1. AuCo8Hf3 (P3m1): DFT-r2SCAN Hf 5d PDOS at E_F (states/eV/Hf atom) 0.63, Co 3d PDOS at E_F (states/eV/Co atom) 1.11, Au 5d PDOS at E_F (states/eV/Au atom) 0.11